{"formula": "molybdenum disilicide (MoSi2)", "sg": "I4/mmm", "case": "(101)-oriented surface, outer planes as cut: Mo/Si/Si/Mo at depths of 0.0/1.0/2.0/3.0 Å, axes: 3.2 × 3.2 × 7.9 Å", "xc": "optB88-vdW//rev-vdW-DF2", "remark": "not checked against measurements", "surface energy (at mid-range chemical potentials) [J/m2]": 3.57}
{"formula": "reaction Al(CH3CH(CH2)CH3)2(CH3)* → Al(CH3CH(CH2)CH3)(CH3)* + CH3CH(CH2)CH3* on Al-terminated Al3Ti(110)", "xc": "rev-vdW-DF2", "Al-C distance in the transition state (breaking bond) [Å]": 2.26, "magnitude of the transition state's imaginary frequency (rigid slab) [cm-1]": 90, "net Bader charge on the adsorbate in the transition state [e]": -0.57, "zero-point correction to the forward barrier [eV]": -0.02}
{"formula": "barium nickel germanide (BaNi2Ge2)", "sg": "I4/mmm", "case": "structure optimized with r2SCAN", "xc": "HSE06 + Boltzmann transport with a constant mean free path", "remark": "the same calculation in r2SCAN missed its lab check; so anisotropic that a polycrystal's value can lie far from the mean", "apparent carrier density from the size of the mean Hall coefficient at 295 K [×10²² cm⁻³]": 5.03, "Hall mobility at 295 K per nm of mean free path [cm²/(V s)]": 0.896}
{"formula": "(0001) surface of LaF3", "case": "ligand transfer F* + SiCl2(CH3)2 → Cl* + SiFCl(CH3)2, which hands Cl to a top La atom (originally bonded to 9 F), 1.33 nm^2 surface supercell", "xc": "HSE06-D3(BJ)//r²SCAN+rVV10", "remark": "not checked against measurements", "adsorption energy before reaction (negative if bound) [eV]": -0.78}
{"formula": "Ir(111)-(2×2) with 0.25 ML of O in fcc sites", "case": "Cl atom (bonded to Ir of the surface) of reacted SiMe3Cl (split into C3H9Si (on O) and Cl (on Ir)), 0.98 nm⁻² coverage", "xc": "r²SCAN on r²SCAN+rVV10 geometries", "remark": "other products may be lower", "Bader charge of Cl (ground state) [e]": -0.43, "Bader charge of Cl (with the core hole, counting its charge) [e]": 0.04, "adsorbate's gain of Bader electrons with the core hole (which overstates the charge transfer)": 0.54}
{"formula": "two-atom system of uncharged As and Cs in free space", "case": "head-on approach along the lowest potential curve found, at the stated c.m. energy", "xc": "scalar-relativistic Hartree-Fock", "remark": "not checked against measurements", "distance of closest approach (at 1000 eV) [Å]": 0.677, "distance of closest approach (at 3000 eV) [Å]": 0.4756}
{"formula": "low-density a-InGaZnO4 (ρ = 4.75 g/cm³)", "case": "O atom (bonded to 1 In, 1 Ga and 1 Zn; 3.92 Å from the defect) at interstitial H (charge +1; as a hydroxyl; nearest metals Zn at 2.5 Å, In at 2.6 Å, Zn at 2.6 Å, In at 2.8 Å and In at 3.0 Å)", "xc": "r²SCAN", "remark": "such values missed their lab check; a learned potential made the glass", "quadrupole coupling C_Q of ¹⁷O [MHz]": 3.76, "field-gradient asymmetry η": 0.86}
{"formula": "amorphous indium gallium zinc oxide with an atomic ratio of In:Ga:Zn = 3:1:2", "case": "O atom (bonded to 4 In; 3.90 Å from the defect) at an O vacancy (charge +2; the missing O was bonded to 2 In and 2 Zn; nearest metals Zn at 2.1 Å, In at 2.4 Å, In at 2.5 Å, Zn at 2.5 Å and In at 3.2 Å)", "xc": "r²SCAN", "remark": "not checked against measurements; a learned potential made the glass; without the cell's charged background, about 0.2 eV higher per unit of positive charge; with the core hole its sign may differ", "initial-state O 1s binding-energy shift (relative to its element's mean in the defect-free film) [eV]": 0.23, "initial-state O 1s binding-energy shift (relative to the same atom without the defect) [eV]": 0.52}
{"formula": "single missing O atom in a stack of amorphous Al2O3 between two Mo(110) electrodes", "case": "distance to the outermost electrode plane 3.7 Å, interface 1, in am-Al2O3, coordination 3 Al, sheet density 8.9×10¹³ cm⁻²", "xc": "LAK", "remark": "one site in one model; includes a wider rearrangement of the stack; not checked against measurements", "formation energy at the electrode's Fermi level (against O2 molecules) [eV]": 6.83, "scavenging energy to move this site's O into the electrode (negative if favourable) (between the electrode's inner atoms) [eV]": 6.16, "energy to move this site's O to the nearer interface (negative if favourable) [eV]": 2.44}
{"formula": "pyrite-type silicon diphosphide", "sg": "Pa-3", "case": "structure optimized with r2SCAN", "xc": "r²SCAN + Boltzmann transport with a constant relaxation time", "remark": "this method missed its lab check on Hall coefficients for a constant mean free path; the mean Hall coefficient's sign depends on the scattering that is assumed", "ordinary weak-field Hall coefficient at 295 K (negative if electron-like) [×10⁻¹⁰ m³/C]": -5.48}
{"formula": "the reaction HCHO* → CH2* + O* on Al/Co-terminated CoAl(110)", "xc": "r²SCAN+rVV10//rev-vdW-DF2", "remark": "not checked against measurements; the slab's lower magnetic state isn't used", "reaction energy (each species adsorbed separately) [eV]": -0.65}
{"formula": "clean Ru(0001) surface", "case": "reaction CCTBA → C12H9Co2O6* + H* (by C-H scission; CCTBA = dicobalt hexacarbonyl tert-butylacetylene), simulation cell cross-section 1.01 nm²", "xc": "rev-vdW-DF2//r²SCAN+rVV10", "remark": "not checked against measurements", "reaction energy (from the separated reactants to the adsorbed products) [eV]": -6.85}
{"formula": "a Si dangling bond (backed by three O) with added H near the interface of SiO2 on Si(001) (model 4)", "case": "3.3 Å into the amorphous SiO2 from interface 1", "xc": "HSE", "remark": "one site in one model; shallow levels aren't counted; a lower structure may be missing", "stable charge across the gap of Si [e]": 0.00}
{"formula": "non-crystalline sp² BN", "case": "one He atom, diffusion bottleneck of a single cell, in an B9N9 ring, centered 2.19 Å from the closest atom of the guest-free glass, closest contact d(He–N) = 2.30 Å", "xc": "r²SCAN+rVV10", "remark": "the glass is a bond-switching model", "length of the hop over the barrier [Å]": 4.6, "largest net move of an atom of the glass in the hop over the barrier [Å]": 0.1, "barrier of that single hop from its shallower side (at coarser settings) [eV]": 0.31, "barrier of that single hop from its deeper side (at coarser settings) [eV]": 0.32}
{"formula": "gas-phase reaction Zr(NMe2)3(OSiH3) → Zr(NMe2)2(OSiH3) + NMe2", "xc": "r²SCAN-D4//PBE0-D3(BJ)", "remark": "not checked against measurements", "bond dissociation enthalpy at 298 K [kJ/mol]": 343.1}
{"formula": "gaseous MoFCl5⁻", "case": "doublet, anion of: pentachlorofluoromolybdenum", "xc": "ωB97X-D3(BJ)", "lowest Hirshfeld spin population on one Cl atom": -0.01, "highest Hirshfeld spin population on one Cl atom": 0.06}
{"formula": "adsorbate-free cubic-phase TaN(100) with structural distortion", "case": "Si atom (in H4NSi2; bonded to 3 H and N) of reacted trisilylamine (split into SiH2 (on N and Ta), 3 × H (on Ta) and H4NSi2 (on N and Ta)), 0.65 nm⁻² coverage", "xc": "r²SCAN ΔSCF on r²SCAN+rVV10 geometries", "remark": "its lab check passed, but had no case like this; the thin slab distorts; the surface is metastable, as it has a lower form; the slab is probably too thin, so it may be 0.4 eV off; other products may be lower", "core-level Si 2p3/2 binding energy (from the Fermi level, calibrated to one measured line) [eV]": 101.45}
{"formula": "4H-SiC", "sg": "P63mc", "case": "Ga on Si's site, on the hexagonal site of Si, net spin 1 μB at charge 0 and 0 μB at charge -1", "xc": "DD-r²SCAN", "remark": "from an extrapolated curve; such barriers missed their lab check, and real ones can be far lower", "classical capture barrier from the configuration-coordinate curves (hole capture at charge -1) [eV]": 0.03, "Marcus capture barrier (hole capture at charge -1) [eV]": 0.01}
{"formula": "organosilicate glass (SiCOH) with CH3/Si = 1/3 (Si30C10O55H30 model)", "case": "one HCl molecule, solute at rest in its lowest-energy site in one amorphous cell, centred 2.58 Å from the nearest atom of the solute-free host, minimum solute–host separation r(H–O) = 1.78 Å", "xc": "r²SCAN+rVV10", "remark": "the glass is a bond-switching model", "harmonic wavenumber of the guest with the glass held still (highest mode) [cm-1]": 2580, "harmonic wavenumber of the guest with the glass held still (2nd highest mode) [cm-1]": 540, "harmonic wavenumber of the guest with the glass held still (3rd highest mode) [cm-1]": 430, "harmonic wavenumber of the guest with the glass held still (4th highest mode) [cm-1]": 130, "harmonic wavenumber of the guest with the glass held still (5th highest mode) [cm-1]": 80, "harmonic wavenumber of the guest with the glass held still (6th highest mode) [cm-1]": 30}
{"formula": "the gas-phase reaction AlMe2(NiPr2) → AlMe2(NHiPr) + propene", "xc": "r²SCAN-D4//PBE0-D3(BJ)", "remark": "not checked against measurements", "reaction enthalpy at 298 K [kJ/mol]": 57.4}
{"formula": "MgO", "sg": "Fm-3m", "case": "Zr on Mg's site, with the pure elements as reservoirs", "xc": "HSE", "remark": "a hybrid suits this metal reservoir poorly; not checked against measurements", "formation energy with Fermi level in mid gap [eV]": -0.43, "most stable charge with Fermi level in mid gap [e]": 2, "formation energy with Fermi level at valence band top (charge +2) [eV]": -6.97, "formation energy with Fermi level at valence band top (charge +1) [eV]": -2.08, "formation energy with Fermi level at valence band top (charge 0) [eV]": 3.78}
{"formula": "hydroxylated monoclinic ZrO2(-111), with 4.5 bridging OH per nm², carrying the product of O-H* + Ru(tmm)(CO)3 → O-Ru(CO)3(tmm·H)*", "case": "reaction Ru(CO)3(tmm·H)* + H2 → RuH(CO)3* + tmm·H2, simulation cell cross-section 1.33 nm²", "xc": "HSE06-D3(BJ)//r²SCAN+rVV10", "remark": "not checked against measurements", "activation barrier (from the adsorbed state) [eV]": 1.20, "transition-state energy (relative to the separated reactants) [eV]": 1.05, "reaction energy (from the separated reactants to the adsorbed products) [eV]": -0.68, "reaction energy (from the separated reactants to the separated products) [eV]": 0.43, "reaction energy (from the separated reactants to the separated products, with the surface annealed) [eV]": -0.88, "desorption energy of the gaseous product [eV]": 1.11}
{"formula": "wurtzite-type GaN with strontium substituted on 4.17% and titanium on 4.17% of the cation sites", "case": "no applied stress, one SQS realization with cell contents Ga44Sr2Ti2N48", "xc": "r²SCAN+rVV10", "mean Born effective charge of N (perpendicular to c) [e]": -2.68, "mean Born effective charge of N (along c) [e]": -2.83}
{"formula": "the gas-phase dissociation CF3OO → CF3 + O2", "case": "parent molecule: trifluoromethylperoxyl radical", "xc": "r²SCAN-D4//ωB97X-D3(BJ)", "remark": "not checked against measurements", "bond dissociation energy at 0 K [eV]": 1.42}
{"formula": "alpha-quartz silicon dioxide", "case": "defect pair of a substitutional hafnium impurity at the silicon site and a substitutional carbon impurity at the silicon site (HfSi–CSi), charge state +1, C1 symmetry", "xc": "HSE06 at r²SCAN's lattice", "mean distance from C to 2 O neighbours (for the defect's C) [Å]": 1.263}
{"formula": "β-Ga2O3 (C2/m) with In on 8.33% of the Ga sites (3.2×10²¹ cm⁻³)", "case": "periodic array of neutral dopants, site beside 6 O, at the undoped r2SCAN lattice, no spin-orbit coupling", "xc": "TASK on r²SCAN geometries", "remark": "not checked against measurements", "band velocity relative to the undoped band's (corrected for the array's band folding, conduction band, at the level that one electron per dopant would reach)": 1, "spectral weight kept by the unfolded band (conduction band, at the level that one electron per dopant would reach) [%]": 98, "share of the band on In (conduction band, at the level that one electron per dopant would reach) [%]": 5.5, "share of the band on the replaced atom before doping (conduction band, at the level that one electron per dopant would reach) [%]": 4.1}
{"formula": "titanium palladium germanide (TiPdGe)", "sg": "Pnma", "case": "r²SCAN geometry, b < a < c setting", "xc": "LAK", "remark": "its Fermi surface is small, so slight doping could change this greatly", "ballistic conductance per area (across the (001) plane) [×10¹⁵ S/m²]": 0.0442, "ballistic conductance per area (across the (100) plane) [×10¹⁵ S/m²]": 0.0398, "ballistic conductance per area (across the (010) plane) [×10¹⁵ S/m²]": 0.0524, "ballistic conductance per area (across the (110) plane) [×10¹⁵ S/m²]": 0.0505, "ballistic conductance per area (across the (101) plane) [×10¹⁵ S/m²]": 0.0413, "ballistic conductance per area (across the (011) plane) [×10¹⁵ S/m²]": 0.0509}
{"formula": "monoclinic Hf0.5Zr0.5O2 (P21/c) alloyed with Ge at 6.25% of the metal sites", "case": "Hf15Zr15Ge2O64 SQS supercell, one configuration, matched to the polar phase's (001) plane at -2% biaxial strain, own lowest-energy orientation", "xc": "r²SCAN+rVV10", "effective coordination number of Ge": 5.7, "mean bond length of Ge [Å]": 1.920, "effective coordination number of Hf": 6.6, "mean bond length of Hf [Å]": 2.111, "effective coordination number of Zr": 6.5, "mean bond length of Zr [Å]": 2.118}
{"formula": "zinc-blende cadmium sulphide", "sg": "F-43m", "case": "substitutional antimony impurity at the cadmium site (SbCd)", "xc": "r²SCAN", "unpaired electrons (charge +3)": 0.0, "unpaired electrons (charge +2)": 1, "unpaired electrons (charge +1)": 0.0, "local moment on the Sb atom (charge +2, in its PAW sphere) [μB]": 0.12}
{"formula": "Cu2 cluster adsorbed on Si(111) with 1 ML H (H to top Si atom ratio of 1:1)", "case": "unreacted on the surface", "xc": "HSE06+D3(BJ)//r²SCAN+rVV10", "remark": "the same calculation in r2SCAN+rVV10 missed its lab check; rests on an intact structure that is metastable against reacting with the surface", "energy of the heaped or upright form less the flat-lying form [eV]": 0.21}
{"formula": "Si substituting for C close to the interface of SiO2 with the polar 4H-SiC surfaces", "case": "3.0 Å into the 4H-SiC from interface 2, the C face, (000-1), of 4H-SiC against SiO2, at a site bonded to 4 Si, Fermi level at the VBM of 4H-SiC, against Si and graphite", "xc": "r²SCAN", "remark": "one site in one model; includes a wider rearrangement of the stack; not checked against measurements", "formation energy (charge +2) [eV]": 3.79}
{"formula": "Mo(110) surface with a 1/2 ML (2×1) oxygen overlayer in threefold sites", "case": "Cl atom (bonded to Si, and to Mo of the surface) of intact adsorbed SiMe3Cl, 0.89 nm⁻² coverage", "xc": "r²SCAN ΔSCF on r²SCAN+rVV10 geometries", "remark": "its lab check passed, but had no case like this; at best metastable, as a reacted form is lower", "core-level Cl 2p3/2 binding energy (from the Fermi level, calibrated to one measured line) [eV]": 199.75}